Simulation summary

## Cu$_{3}$AsTe$_{2}$Se$_{2}$ (#5)
DFT (PBEsol) results
lowest optical phonon at the zone centre (negative if imaginary): 56.60 cm⁻¹